orthorhombic Zn4La4AsP3 (Imm2) | r²SCAN | mean bond length at the P site for 3-fold coordination: 2.352 Å